## Na₃TlY₂O₆ (sodium thallium yttrium oxide) (No. 12)
HSE results
theoretical band gap: 3.4 eV

## RbMnSb (P4/nmm)
r2SCAN+rVV10 results
elastic constant (C11): 59.7 GPa
elastic constant (C12): 5.6 GPa
elastic constant (C13): 16.0 GPa
elastic constant (C33): 36.3 GPa
elastic constant (C44): 8.7 GPa
elastic constant (C66): 23.6 GPa

## LaZnSn (P63/mmc)
r²SCAN results
electrons per atom (filled shells, Sn 5s): 1.4
band centre from the Fermi level (filled shells, Sn 5s): -7.70 eV
electrons per atom (filled shells, Sn 5p): 3.4
band centre from the Fermi level (filled shells, Sn 5p): -2.24 eV

## Fr4CdNi3F12 (R-3m)
r2SCAN+U results
energy above hull: 0.0 meV/atom
density: 6.76 g/cm³
formation energy with spin-orbit coupling: -2.616 eV/atom

## Ag5As (Cmmm)
r²SCAN results
states at the Fermi level: 0.27 per eV per atom

## UCu₂As₂ (uranium copper arsenide) (No. 164)
r²SCAN results
density: 9.11 g/cm³

## ErWO₄Cl (No. 12)
r2SCAN shifted to the HSE06 gap results
remark: 4f levels left out
onset of direct absorption at 1 per μm: 5.12 eV
theoretical onset above band gap: 0.67 eV
onset of direct absorption at 10 per μm: 5.80 eV
direct absorption at 589 nm: 0.00 per μm
efficiency of an ideal solar cell 0.5 μm thick by direct absorption: 0.0 %

## Y₅Sn₂Ge₂ (yttrium tin germanide) (No. 64)
r²SCAN results
states at the Fermi level: 0.36 per eV per atom

## Th3Al2 (P4/mbm)
r²SCAN results
field gradient Vzz (Al): 1.79 ×10²¹ V/m²
field gradient's asymmetry (Al): 0.06
quadrupole coupling size (Al): 6.35 MHz
highest NQR line (Al): 1.90 MHz

## CrSeS (No. 187)
r2SCAN+rVV10 shifted to the HSE06 gap results
theoretical onset above band gap: 0.23 eV
onset of direct absorption at 10 per μm: 0.94 eV
direct absorption at 589 nm: 19 per μm
efficiency of an ideal solar cell 0.5 μm thick by direct absorption: 1.9 %

## Tl₃InV₂Cl₉ (thallium indium vanadium chloride) (No. 12)
r2SCAN+U+rVV10 results
electrons per atom (filled shells, V 3d): 3.5
band centre from the valence band top (filled shells, V 3d): -1.90 eV
electrons per atom (filled shells, Cl 3p): 5.5
band centre from the valence band top (filled shells, Cl 3p): -3.43 eV

## Cs₂TcI₅Br (No. 107)
r2SCAN+rVV10 results
electrons per atom (filled shells, Br 4p): 5.4
band centre from the valence band top (filled shells, Br 4p): -2.21 eV

## SrCaPd₄In₂ intermetallic (No. 187)
r²SCAN results
shear modulus: 28.4 GPa
Young's modulus: 72.7 GPa
Poisson ratio: 0.28
density: 7.36 g/cm³
hydrostatic bulk modulus: 49.2 GPa
universal anisotropy index: 0.60

## V3Fe4Zn (R-3m)
r²SCAN results
volume: 13 Å³/atom

## Sr₂Ca₃P₄ (strontium calcium phosphide) (No. 14)
r²SCAN results
mean Bader basin volume (Sr): 19.6 Å³
mean Bader basin volume (Ca): 14.4 Å³
mean Bader basin volume (P): 35.5 Å³

## BaZrPt intermetallic (No. 129)
r²SCAN results
states at the Fermi level per eV per atom of its element (Ba 5d): 0.95
states at the Fermi level per eV per atom of its element (Zr 4d): 1.17
states at the Fermi level per eV per atom of its element (Pt 5d): 0.16